| formula | case | method | remark | quadrupole coupling C_Q of ¹⁷O [MHz] |
|---|---|---|---|---|
| amorphous InGaZnO4 (cooled at 3 K/ps) | O atom (bonded to 1 Ga and 3 Zn at 1.91 to 2.03 Å), defect-free, quenched sample 8 | r2SCAN with semicore states | such values missed their lab check; a learned potential made the glass | 2.08 |